Simulation summary

[r2SCAN] ScAgAu (space group #107): C11 = 143 GPa, C12 = 109 GPa, C13 = 82.6 GPa, C33 = 204 GPa, C44 = 52.6 GPa, C66 = 88.6 GPa
[r2SCAN+U] FeGaF5 (space group C2/m): average Fe Bader charge = 1.63 e, average Ga Bader charge = 2.24 e, average F Bader charge = -0.77 e
[r2SCAN] Y3Ag2Zn7 (space group #166): R(450 nm) = 33 %, R(550 nm) = 53 %, R(633 nm) = 70 %, R(650 nm) = 71 %
[r2SCAN] CaMg8Cu4 (space group #139): electron population outside the atomic regions per formula unit = 0.03
[r2SCAN] Ta3Nb2In (space group #12): optical absorption per unit volume of a small spherical particle in water between 400 and 700 nm = 14 μm²/μm³, optical absorption per unit volume of a small spherical particle in water between 700 and 1350 nm = 4.1 μm²/μm³
[r2SCAN] La2Ag2Ga (space group #12): per-atom electron population of the occupied Ga(4s) states = 1.3, centroid of the occupied Ga 4s PDOS (EF = 0) = -6.18 eV, per-atom electron population of the occupied Ga(4p) states = 2.4, centroid of the occupied Ga 4p PDOS (EF = 0) = -1.71 eV
[r2SCAN] CoPd2 (space group #71): plasma frequency = 6.38 eV, square root of the mean-square Fermi velocity = 5.99 ×10⁵ m/s, product of resistivity and mean free path = 8.43 ×10⁻¹⁶ Ω m², smallest intraband plasma frequency = 5.61 eV, highest plasma frequency ωp in any direction = 6.95 eV, ρλ product along the best axis = 6.94 ×10⁻¹⁶ Ω m²
[r2SCAN] Fe4CoGa2 (space group #166): zz component of the Co electric-field-gradient tensor in its principal axis system = -0.35 ×10²¹ V/m², Co-site field-gradient asymmetry parameter = 0.00, magnitude of the Co quadrupole coupling constant = 3.56 MHz, highest pure quadrupole resonance frequency of cobalt = 0.763 MHz, zz component of the Ga electric-field-gradient tensor in its principal axis system = 1.60 ×10²¹ V/m², Ga-site field-gradient asymmetry parameter = 0.00
[r2SCAN] CuRuO(AsO4) (space group #2): magnitude of the As quadrupole coupling constant = 33.9 MHz, highest pure quadrupole resonance frequency of arsenic = 17.4 MHz
[r2SCAN] Zr3Co8Ir (space group #160) (remark: metallic, and in good metals electrons carry most of the heat): B/G ratio = 2.99, vl = 5.23 km/s, transverse wave speed cT = 2.51 km/s, average sound velocity = 2.83 km/s, θD = 354 K, minimum lattice thermal conductivity κ_min = 1.0 W/mK
[r2SCAN] HfZr2FeCu2Al3 (space group #38): abs(m_spin) on Zr (SOC) = 0.16 μ_B, abs(m_spin) on Fe (SOC) = 1.69 μ_B
[r2SCAN] Ca2PdCu3Sb4 (space group #115): bare conduction-electron plasma energy Ep = 4.11 eV, smallest principal value of unscreened ħω_p = 3.43 eV, lowest volume plasmon energy Ep = 13.86 eV, total solar absorptance of an opaque surface = 43 %, light transmittance τv of a 10 nm layer = 34 %, hyperbolic spectral bandwidth Δ(ħω) = 0.30 eV
[r2SCAN] Ba3Ni4In4 (space group #217): zz component of the Ba electric-field-gradient tensor in its principal axis system = -17.3 ×10²¹ V/m², Ba-site field-gradient asymmetry parameter = 0.00, magnitude of the Ba quadrupole coupling constant = 98.5 MHz, highest pure quadrupole resonance frequency of barium = 49.2 MHz, zz component of the Ni electric-field-gradient tensor in its principal axis system = -0.39 ×10²¹ V/m², Ni-site field-gradient asymmetry parameter = 0.00
[r2SCAN] Y3InGe2 (space group #62): per-atom electron population of the occupied Y(4d) states = 2.1, centroid of the occupied Y 4d PDOS (EF = 0) = -1.89 eV, per-atom electron population of the occupied In(5s) states = 1.0, centroid of the occupied In 5s PDOS (EF = 0) = -6.54 eV, per-atom electron population of the occupied In(5p) states = 2.2, centroid of the occupied In 5p PDOS (EF = 0) = -3.23 eV
[r2SCAN] Ca2MgIr2 (space group C2/c): zz component of the Ca electric-field-gradient tensor in its principal axis system = 3.18 ×10²¹ V/m², Ca-site field-gradient asymmetry parameter = 0.61, magnitude of the Ca quadrupole coupling constant = 3.14 MHz, highest pure quadrupole resonance frequency of calcium = 0.647 MHz, zz component of the Mg electric-field-gradient tensor in its principal axis system = -2.61 ×10²¹ V/m², Mg-site field-gradient asymmetry parameter = 0.45
[r2SCAN] BaCaMgGa (space group #216): perceptual lightness L* = 84, a* (CIELAB colour) = -5, CIE b* = 0.00, CIELAB chroma C* = 5